{"compound": "Mn2FeNbO6", "space_group": "R3", "method": "r²SCAN+U", "C15 [GPa]": 0.8}
{"compound": "TaAuZn2", "space_group": "P4/mmm", "method": "r2SCAN", "5d orbital population per Ta atom (occupied states)": 4.5, "occupied Ta 5d band center relative to the Fermi level [eV]": -2.16, "5d orbital population per Au atom (occupied states)": 9.8, "occupied Au 5d band center relative to the Fermi level [eV]": -5.07, "3d orbital population per Zn atom (occupied states)": 9.9, "occupied Zn 3d band center relative to the Fermi level [eV]": -7.61}
{"compound": "monoclinic Hf₆GeAs₃P₂", "space_group": "C2/m", "method": "r2SCAN", "real part of the dielectric function at 633 nm": 2.5, "dielectric loss factor ε″ at 633 nm wavelength": 14}
{"compound": "trigonal LaScCu₂Sn₂", "space_group": "P-3m1", "method": "r2SCAN", "absorption cross section per unit volume of a small sphere in water from 400 to 700 nm [μm²/μm³]": 15, "absorption cross section per unit volume of a small sphere in water from 700 to 1350 nm [μm²/μm³]": 6.3}
{"compound": "tetragonal BaRh₂B₂N", "space_group": "I4/mmm", "method": "r2SCAN", "unscreened Drude plasma frequency ħω_p [eV]": 4.52, "smallest principal Drude plasma energy ħω_p [eV]": 1.74, "lowest plasmon excitation energy [eV]": 13.41, "total solar absorptance of an opaque surface [%]": 49, "light transmittance τv of a 10 nm layer [%]": 31, "hyperbolic spectral bandwidth Δ(ħω) [eV]": 0.78}
{"compound": "hexagonal InAlSe₃", "space_group": "P6₁", "method": "r²SCAN+rVV10", "bulk modulus B [GPa]": 33}
{"compound": "monoclinic Sr₃CaPa₂N₆", "space_group": "C2/m", "method": "r2SCAN", "energy above the convex hull [meV per atom]": 29, "energy of cohesion [eV/atom]": 5.59, "D_calc [g/cc]": 6.99, "formation energy per atom including spin-orbit coupling [eV/atom]": -1.528}
{"compound": "orthorhombic NaIn₃S₅", "space_group": "Pbam", "method": "r2SCAN", "minimum indium–sulfur bond distance d_min [Å]": 2.52, "minimum sodium–sulfur bond distance d_min [Å]": 2.85}
{"compound": "RbLiIn2I8", "space_group": "P-3", "method": "r²SCAN+rVV10", "4p orbital population per Rb atom (occupied states)": 6.0, "occupied Rb 4p band center relative to the valence band maximum [eV]": -10.25, "5s orbital population per In atom (occupied states)": 1.0, "occupied In 5s band center relative to the valence band maximum [eV]": -5.67, "5p orbital population per In atom (occupied states)": 1.6, "5p orbital population per I atom (occupied states)": 5.3}
{"compound": "cubic PuGe₃", "space_group": "Pm-3m", "method": "r2SCAN", "DOS at the Fermi level [per eV per atom]": 0.79}
{"compound": "hexagonal HoPdSn", "space_group": "P-62m", "method": "r2SCAN", "5d orbital population per Ho atom (occupied states)": 2.1, "occupied Ho 5d band center relative to the Fermi level [eV]": -2.50, "4d orbital population per Pd atom (occupied states)": 9.3, "occupied Pd 4d band center relative to the Fermi level [eV]": -3.62, "5s orbital population per Sn atom (occupied states)": 1.3, "occupied Sn 5s band center relative to the Fermi level [eV]": -7.83}
{"compound": "Y2ScGa2", "space_group": "C2/m", "method": "r2SCAN", "E_form [eV/atom]": -0.6}